Simulation summary

Q: What does DD-r2SCAN give for O in an interstitial position in 4H-SiC (most stable configuration on the diffusion path) (remark: not checked against measurements)?
A: The relaxation volume (charge -2, Fermi level at the valence band top) is 10.2 Å³ and the relaxation volume (charge -2, Fermi level at the conduction band bottom) is 9.2 Å³.